Simulation summary

ordered InP$_{0.5}$As$_{0.5}$ (11$\bar{2}$0) surface in R$\bar{3}$m, 7.8-Å-thick slab
functional: MS2
remark: doubtful: it includes the strain energy of another functional's geometry
surface energy: 0.63 J/m²

ordered Mg$_{0.5}$Hg$_{0.5}$S (11$\bar{2}$0) surface in R3m, 6.2-Å-thick slab
functional: revPBE
remark: doubtful: it includes the strain energy of another functional's geometry
surface energy: 0.37 J/m²

CdBiS2Br in C2/m, (100) surface, 6.6 Å film
functional: r2SCAN
surface energy: 0.45 J/m²

GaBNSb (11$\bar{2}$0) surface in P3m1, 3.4-Å-thick slab
functional: PBEsol
surface energy: 0.18 J/m²

YCo$_{2}$Ge$_{2}$ (100) surface in I4/mmm, 7.8-Å-thick slab
functional: PBE
remark: doubtful: it includes the strain energy of another functional's geometry
surface energy: 1.77 J/m²

ε-FeSi-type NiSi (001) surface, 4.5-Å-thick slab
functional: r2SCAN
remark: doubtful: it includes the strain energy of another functional's geometry
surface energy: 1.07 J/m²

In$_{3}$NAs$_{2}$ (11$\bar{2}$0) surface in P3m1, 8.0-Å-thick slab
functional: MACE-MPA-0 (machine-learned potential)
surface energy: 0.26 J/m²

clinoenstatite-type MgGeO$_{3}$ (001) surface, 7.7-Å-thick slab
functional: PBE+D3(BJ)
remark: doubtful: it includes the strain energy of another functional's geometry
surface energy: 1.55 J/m²

Ti$_{2}$BC (100) surface in P2$_{1}$/m, 8.7-Å-thick slab
functional: rev-vdW-DF2
remark: doubtful: it includes the strain energy of another functional's geometry
surface energy: 1.95 J/m²

rock-salt NaF (110) surface, 11.3-Å-thick slab
functional: WC
remark: doubtful: it includes the strain energy of another functional's geometry
surface energy: 0.62 J/m²

TiSi in Fm-3m, (110) surface, 9.0 Å film
functional: r2SCAN
remark: doubtful: it includes the strain energy of another functional's geometry
surface energy: 2.05 J/m²

SrSnP (100) surface in P4/nmm, 8.6-Å-thick slab
functional: PW91
remark: doubtful: it includes the strain energy of another functional's geometry
surface energy: 0.73 J/m²

Hf4CN in Cmmm, (010) surface, 7.6 Å film
functional: r2SCAN+rVV10
remark: doubtful: it includes the strain energy of another functional's geometry
surface energy: 2.58 J/m²

Nb$_{4}$CN$_{2}$ (100) surface in I$\bar{4}$m2, 8.8-Å-thick slab
functional: PBEsol
surface energy: 1.89 J/m²

WGeSi (001) surface in Cmcm, 6.9-Å-thick slab
functional: PET-OMat-S (machine-learned potential)
surface energy: 1.70 J/m²

ordered ZnS$_{0.6}$Se$_{0.4}$ (11$\bar{2}$0) surface in R3m, 7.7-Å-thick slab
functional: PBE+D3
remark: doubtful: it includes the strain energy of another functional's geometry
surface energy: 0.65 J/m²

In2GaAlP4 in Cm, (010) surface, 4.0 Å film
functional: PBEsol
surface energy: 0.59 J/m²

Si$_{2}$CGe (11$\bar{2}$0) surface in R3m, 6.7-Å-thick slab
functional: PBEsol
surface energy: 0.74 J/m²

IrNiSi2 in Pmm2, (110) surface, 8.9 Å film
functional: PBEsol
surface energy: 1.33 J/m²

TaGe2 in P6222, (0001) surface, 9.0 Å film
functional: PBEsol
surface energy: 2.05 J/m²

AlTaO$_{4}$ (010) surface in Pbcn, 5.6-Å-thick slab
functional: PBE
remark: doubtful: it includes the strain energy of another functional's geometry
surface energy: 0.76 J/m²

rock-salt PbSe in Fm-3m, (001) surface, 9.2 Å film
functional: PBE
remark: doubtful: it includes the strain energy of another functional's geometry
surface energy: 0.21 J/m²

Cu$_{2}$TlSe$_{2}$ (101) surface in I4/mmm, 3.7-Å-thick slab
functional: PBEsol
surface energy: 0.38 J/m²

WC-type NbN in P-6m2, (11-20) surface, 5.9 Å film
functional: PET-MAD-S 1.6 (machine-learned potential)
surface energy: 3.23 J/m²